First-principles data

formula; system; method; remark; result
amorphous In-Ga-Zn oxide (In:Ga:Zn = 5:1:3); Zn atom (bonded to 4 O at 1.93 to 2.02 Å), defect-free, quenched sample 5; r2SCAN with semicore states; "such values missed their lab check; a learned potential made the glass; the sign means little, as η is near 1"; quadrupole coupling C_Q of ⁶⁷Zn 23.1 MHz
amorphous GaZnO_x (Ga/Zn = 1/2); Zn atom (bonded to 4 O at 1.93 to 2.01 Å), quenched structure 6, no defects; r2SCAN with semicore states; "such values missed their lab check; a learned potential made the glass"; quadrupole coupling C_Q of ⁶⁷Zn 7.4 MHz
amorphous InZnO_x (In/Zn = 1/2); "Zn atom (bonded to 5 O; to 4 O without the defect; 2.56 Å from the defect) at an O vacancy holding one H (charge +1; as H on metal; the missing O was bonded to 2 In and 2 Zn; nearest metals Zn at 1.9 Å, In at 2.3 Å, Zn at 2.6 Å, In at 2.7 Å and Zn at 3.1 Å)"; LAK on r2SCAN geometries; "such values missed their lab check; a learned potential made the glass"; quadrupole coupling C_Q of ⁶⁷Zn -24.9 MHz
a-InGaZnO (In:Ga:Zn = 1:1:4); Zn atom (bonded to 4 O at 1.92 to 2.03 Å), quenched structure 6, no defects; r2SCAN with semicore states; "such values missed their lab check; a learned potential made the glass"; quadrupole coupling C_Q of ⁶⁷Zn 18.7 MHz
a-InGaZnO (In:Ga:Zn = 3:1:1); "Zn atom (bonded to 4 O; 4.00 Å from the defect) at an O vacancy holding two H (charge +2; as one H on metal and a hydroxyl; the missing O was bonded to 4 In; nearest metals In at 2.1 Å, In at 2.5 Å, In at 2.6 Å, In at 3.1 Å and In at 3.7 Å)"; LAK on r2SCAN geometries; "such values missed their lab check; a learned potential made the glass"; quadrupole coupling C_Q of ⁶⁷Zn 20.3 MHz
a-InGaZnO (In:Ga:Zn = 2:1:3); "Zn atom (bonded to 4 O; 3.69 Å from the defect) at interstitial H (charge -1; as H on metal; nearest metals In at 1.8 Å, Zn at 2.4 Å, Zn at 2.5 Å, In at 2.8 Å and Zn at 3.0 Å)"; LAK on r2SCAN geometries; "such values missed their lab check; a learned potential made the glass; usually not the lowest form at this charge"; quadrupole coupling C_Q of ⁶⁷Zn -26.9 MHz
amorphous InZnO_x (In/Zn = 1/5); "Zn atom (bonded to 3 O; to 4 O without the defect; 3.87 Å from the defect) at an O vacancy (charge +2; the missing O was bonded to 1 In and 3 Zn; nearest metals Zn at 2.0 Å, Zn at 2.2 Å, Zn at 2.5 Å, In at 2.6 Å and In at 3.3 Å)"; DFT-r2SCAN; "such values missed their lab check; a learned potential made the glass"; "quadrupole coupling C_Q of ⁶⁷Zn 55.4 MHz; field-gradient asymmetry η 0.18"
amorphous GaZnO_x (Ga/Zn = 2/1); "Zn atom (bonded to 5 O; to 4 O without the defect; 3.64 Å from the defect) at an O vacancy (charge 0; the missing O was bonded to 2 Ga and 1 Zn; nearest metals Zn at 1.3 Å, Ga at 1.6 Å, Ga at 2.8 Å, Ga at 3.2 Å and Ga at 3.5 Å)"; LAK on r2SCAN geometries; "such values missed their lab check; a learned potential made the glass; includes a lasting rearrangement of the glass"; quadrupole coupling C_Q of ⁶⁷Zn 20.6 MHz
amorphous InZnO_x (In/Zn = 1/3); "Zn atom (bonded to 3 O; to 4 O without the defect; 2.50 Å from the defect) at an O vacancy holding one H (charge +1; as H on metal; the missing O was bonded to 1 In and 3 Zn; nearest metals Zn at 1.8 Å, Zn at 2.0 Å, In at 2.4 Å, Zn at 2.5 Å and Zn at 3.0 Å)"; DFT-r2SCAN; "such values missed their lab check; a learned potential made the glass"; "quadrupole coupling C_Q of ⁶⁷Zn 44.3 MHz; field-gradient asymmetry η 0.74"
amorphous Ga-Zn oxide (Ga:Zn = 1:1); "Zn atom (neighbours O at 1.86, 1.92, 2.05 and 2.28 Å; nearest metal Ga at 2.73 Å; 1.53 Å from the defect) at an O vacancy (charge +2; the missing O was bonded to 2 Ga and 1 Zn; nearest metals Zn at 1.5 Å, Ga at 2.1 Å, Ga at 2.9 Å, Zn at 3.1 Å and Ga at 3.3 Å)"; LAK on r2SCAN geometries; "such values missed their lab check; a learned potential made the glass; includes a lasting rearrangement of the glass; the sign means little, as η is near 1"; "quadrupole coupling C_Q of ⁶⁷Zn 35.1 MHz; field-gradient asymmetry η 0.88"
amorphous InZnO_x (In/Zn = 5/1); "Zn atom (bonded to 4 O; 3.59 Å from the defect) at an O vacancy holding one H (charge +1; as H on metal; the missing O was bonded to 3 In; nearest metals In at 2.0 Å, In at 2.0 Å, In at 2.2 Å, Zn at 3.3 Å and In at 3.6 Å)"; LAK on r2SCAN geometries; "such values missed their lab check; a learned potential made the glass"; quadrupole coupling C_Q of ⁶⁷Zn 38.4 MHz
a-InGaZnO (In:Ga:Zn = 1:2:1); "Zn atom (bonded to 4 O; 2.95 Å from the defect) at interstitial H (charge -1; as H on metal; nearest metals Ga at 1.6 Å, Zn at 2.1 Å, In at 2.8 Å, Zn at 3.0 Å and Zn at 3.2 Å)"; HSE06 on r2SCAN geometries; "such values missed their lab check; a learned potential made the glass; usually not the lowest form at this charge"; quadrupole coupling C_Q of ⁶⁷Zn 15.4 MHz
amorphous In-Ga-Zn oxide (In:Ga:Zn = 3:2:1); "Zn atom (bonded to 4 O; to 5 O without the defect; 2.45 Å from the defect) at an O vacancy holding one H (charge +1; as H on metal; the missing O was bonded to 1 Ga and 3 Zn; nearest metals Ga at 1.8 Å, Zn at 2.1 Å, Zn at 2.4 Å, Zn at 2.5 Å and In at 3.2 Å)"; HSE06 on r2SCAN geometries; "such values missed their lab check; a learned potential made the glass"; quadrupole coupling C_Q of ⁶⁷Zn 26.9 MHz
a-InGaZnO (In:Ga:Zn = 4:1:1); Zn atom (bonded to 5 O at 1.97 to 2.27 Å), quenched structure 7, no defects; r2SCAN with semicore states; "such values missed their lab check; a learned potential made the glass"; quadrupole coupling C_Q of ⁶⁷Zn -17.7 MHz
a-InGaZnO (In:Ga:Zn = 1:3:6); "Zn atom (bonded to 4 O; 2.61 Å from the defect) at interstitial H (charge +1; as a hydroxyl; nearest metals Zn at 2.4 Å, Zn at 2.4 Å, Zn at 2.5 Å, Ga at 2.6 Å and Zn at 2.6 Å)"; LAK on r2SCAN geometries; "such values missed their lab check; a learned potential made the glass; the sign means little, as η is near 1"; quadrupole coupling C_Q of ⁶⁷Zn 22.2 MHz
amorphous GaZnO_x (Ga/Zn = 1/5); "Zn atom (bonded to 4 O; 3.84 Å from the defect) (the lower in coupling of 2 such) at an O vacancy holding one H (charge -1; as H on metal; the missing O was bonded to 1 Ga and 2 Zn; nearest metals Ga at 1.5 Å, Zn at 1.5 Å, Zn at 1.9 Å, Zn at 3.1 Å and Zn at 3.2 Å)"; LAK on r2SCAN geometries; "such values missed their lab check; a learned potential made the glass; it may ionize in a larger cell; metals trap two of the electrons, and in HSE06 such forms are almost never as stable as charge +1; the sign means little, as η is near 1"; quadrupole coupling C_Q of ⁶⁷Zn 21.5 MHz
a-InGaZnO (In:Ga:Zn = 2:1:2); "Zn atom (bonded to 4 O; 3.81 Å from the defect) at interstitial H (charge -1; as a hydroxyl; nearest metals Zn at 2.6 Å, In at 2.6 Å, In at 2.9 Å, In at 2.9 Å and In at 3.0 Å)"; DFT-r2SCAN; "such values missed their lab check; a learned potential made the glass; it may ionize in a larger cell; metals trap two of the electrons, and in HSE06 such forms are almost never as stable as charge +1"; "quadrupole coupling C_Q of ⁶⁷Zn -23.2 MHz; field-gradient asymmetry η 0.77"
a-InGaZnO (In:Ga:Zn = 2:3:1); "Zn atom (bonded to 4 O and 1 H; to 5 O without the defect; 1.77 Å from the defect) at interstitial H (charge -1; as H on metal; nearest metals Zn at 1.6 Å, Zn at 1.8 Å, In at 2.6 Å, Ga at 3.1 Å and Ga at 3.4 Å)"; HSE06 on r2SCAN geometries; "such values missed their lab check; a learned potential made the glass; usually not the lowest form at this charge; includes a lasting rearrangement of the glass"; quadrupole coupling C_Q of ⁶⁷Zn 11.0 MHz
amorphous InGaZnO4 cooled from the melt at 3 K/ps; "Zn atom (bonded to 4 O; 3.70 Å from the defect) at an O vacancy (charge +2; the missing O was bonded to 1 Ga and 2 Zn; nearest metals Zn at 2.2 Å, Ga at 2.7 Å, Zn at 2.8 Å, Zn at 3.0 Å and Ga at 3.5 Å)"; DFT-r2SCAN; "such values missed their lab check; a learned potential made the glass; includes a lasting rearrangement of the glass"; "quadrupole coupling C_Q of ⁶⁷Zn 29.9 MHz; field-gradient asymmetry η 0.47"
a-InGaZnO (In:Ga:Zn = 1:4:1); "Zn atom (bonded to 4 O; to 5 O without the defect; 3.26 Å from the defect) at interstitial H (charge +1; as a hydroxyl; nearest metals Ga at 2.3 Å, Ga at 2.4 Å, Zn at 2.5 Å, Zn at 2.6 Å and Ga at 3.1 Å)"; HSE06 on r2SCAN geometries; "such values missed their lab check; a learned potential made the glass"; quadrupole coupling C_Q of ⁶⁷Zn 25.1 MHz
amorphous GaZnO_x (Ga/Zn = 5/1); "Zn atom (bonded to 5 O; 3.69 Å from the defect) at interstitial H (charge -1; as H on metal; nearest metals Zn at 1.6 Å, Ga at 1.7 Å, Ga at 3.0 Å, Ga at 3.1 Å and Ga at 3.6 Å)"; HSE06 on r2SCAN geometries; "such values missed their lab check; a learned potential made the glass; usually not the lowest form at this charge"; quadrupole coupling C_Q of ⁶⁷Zn 18.4 MHz
amorphous InZnO_x (In/Zn = 2/1); "Zn atom (bonded to 4 O; 3.71 Å from the defect) at an O vacancy (charge +2; the missing O was bonded to 3 In and 1 Zn; nearest metals In at 2.3 Å, Zn at 2.4 Å, In at 2.7 Å, In at 2.8 Å and In at 3.0 Å)"; LAK on r2SCAN geometries; "such values missed their lab check; a learned potential made the glass; includes a lasting rearrangement of the glass"; quadrupole coupling C_Q of ⁶⁷Zn 21.1 MHz
amorphous In-Ga-Zn oxide (In:Ga:Zn = 1:3:2); Zn atom (bonded to 4 O at 1.87 to 2.01 Å), defect-free, quenched sample 8; r2SCAN with semicore states; "such values missed their lab check; a learned potential made the glass"; quadrupole coupling C_Q of ⁶⁷Zn -25.5 MHz
a-InGaZnO (In:Ga:Zn = 10:1:1); Zn atom (bonded to 4 O at 1.94 to 2.09 Å), quenched structure 7, no defects; LAK on r2SCAN geometries; "such values missed their lab check; a learned potential made the glass"; quadrupole coupling C_Q of ⁶⁷Zn -18.6 MHz